| Formula | Case | Functional | Remark | Result |
|---|---|---|---|---|
| vapor-phase silylation Cu(acac)2 + SiHCl3 → Cu(SiCl3)(acac) + Hacac | Hacac: acetylacetone (enol), acac: acetylacetonate | r2SCAN-D4//ωB97X-D3(BJ) | not checked against measurements | activation enthalpy at 298 K (from separated reactants, doublet path) 105.2 kJ/mol |
| gas-phase formation of SiH2ClOCH2CH3 and HCl from SiH2Cl2 and CH3CH2OH by protonolysis | - | PW6B95-D3(BJ)//ωB97X-D3(BJ) | the same calculation in ωB97M-V missed its lab check on activation energies; part of the path wasn't followed, so the barrier may be higher | activation enthalpy at 298 K (from separated reactants, singlet path) 29.8 kJ/mol |
| gas-phase reaction CoCp2 + C6H5OH → Co(OC6H5)Cp + CpH | second reactant: a molecular model of a phenolic hydroxyl; surface modeled: an oxidised carbon mask, or a resist | PBE0-D3(BJ)//ωB97X-D3(BJ) | not checked against measurements; the saddle lies below the separated products | activation enthalpy at 298 K (from separated reactants, quartet path) 45.3 kJ/mol |
| gas-phase abstraction WH2Cp2 + CF3 → WHCp2 + CHF3 | - | ωB97M-V//ωB97X-D3(BJ) | this method missed its lab check on activation energies; strong spin-orbit coupling is left out | activation enthalpy at 298 K (from separated reactants, doublet path) -13.4 kJ/mol |
| gas-phase ligand-exchange reaction SiHCl3 + In(CH3)3 → SiHCl2CH3 + In(CH3)2Cl | - | PW6B95-D3(BJ)//ωB97X-D3(BJ) | not checked against measurements | activation enthalpy at 298 K (from separated reactants, singlet path) 69.2 kJ/mol |
| the gas-phase ligand exchange MoF6 + Ga(CH3)3 → Mo(CH3)F5 + Ga(CH3)2F | - | r2SCAN-D4//ωB97X-D3(BJ) (ωB97X-V for some structures) | not checked against measurements | activation enthalpy at 298 K (from separated reactants, singlet path) 17.1 kJ/mol |
| gas-phase formation of Ta(CH3)3F2 and HCl from Ta(CH3)3ClF and HF by protonolysis | - | CCSD(T)//ωB97X-D3(BJ) | the same calculation in ωB97M-V missed its lab check on activation energies; its basis overbinds saddles with such heavy atoms, so the barrier is probably too low | activation enthalpy at 298 K (from separated reactants, singlet path) 23.1 kJ/mol |
| the gas-phase protolysis SiHCl2I + HI → SiCl2I2 + H2 | - | CCSD(T)//ωB97X-D3(BJ) | the same calculation in ωB97M-V missed its lab check on activation energies; its basis overbinds saddles with such heavy atoms, so the barrier is probably too low | activation enthalpy at 298 K (from separated reactants, singlet path) 184.5 kJ/mol |
| the gas-phase protolysis AlH(CH3)2 + CH3CH2OH → Al(CH3CH2O)(CH3)2 + H2 | - | CCSD(T)//ωB97X-D3(BJ) | the same calculation in ωB97M-V missed its lab check on activation energies | activation enthalpy at 298 K (from separated reactants, singlet path) -34.3 kJ/mol |
| the gas-phase reaction MoCp2 + SiF(OH)(OSiH3)2 → MoH(OSiF(OSiH3)2)Cp2 | second reactant: a molecular model of a silanol beside a fluoride; surface modeled: silica | PBE0-D3(BJ)//ωB97X-D3(BJ) | not checked against measurements | activation enthalpy at 298 K (from separated reactants, singlet path) 15.6 kJ/mol |
| gas-phase formation of Mo(HCOO)I3 and HI from MoI4 and HCOOH by protonolysis | - | PW6B95-D3(BJ)//ωB97X-D3(BJ) | the same calculation in ωB97M-V missed its lab check on activation energies | activation enthalpy at 298 K (from separated reactants, triplet path) 38.2 kJ/mol |
| the gas-phase protolysis SiH(CH3)(OH)2 + H2O → SiH(OH)3 + CH4 | - | CCSD(T)//ωB97X-D3(BJ) | the same calculation in ωB97M-V missed its lab check on activation energies | activation enthalpy at 298 K (from separated reactants, singlet path) 160.0 kJ/mol |
| gas-phase ligand exchange WH2Cp2 + SiH2I2 → WHCp2I + SiH3I | - | PW6B95-D3(BJ)//ωB97X-D3(BJ) | not checked against measurements; part of the path wasn't followed, so the barrier may be higher | activation enthalpy at 298 K (from separated reactants, singlet path) 89.2 kJ/mol |
| gas-phase ligand-exchange reaction Ti(CH3)Cl3 + SiH2I2 → Ti(CH3)Cl2I + SiH2ClI | - | r2SCAN-D4//ωB97X-D3(BJ) | not checked against measurements | activation enthalpy at 298 K (from separated reactants, singlet path) 91.5 kJ/mol |
| gas-phase ligand-exchange reaction RhCl3 + GeH4 → RhHCl2 + GeH3Cl | - | r2SCAN-D4//ωB97X-D3(BJ) | not checked against measurements; a ground state's spin is unsure | activation enthalpy at 298 K (from separated reactants, triplet path) -67.9 kJ/mol |
| gas-phase protolysis Ti(N(CH3)2)4 + (CH3)2NNH2 → Ti(CH3N(CH3)NH)(N(CH3)2)3 + HN(CH3)2 | - | ωB97M-V//ωB97X-D3(BJ) | this method missed its lab check on activation energies | activation enthalpy at 298 K (from separated reactants, singlet path) 29.4 kJ/mol |